* LaPd₄Bi (F4̄3m): r²SCAN states at the Fermi level 1.22 per eV per atom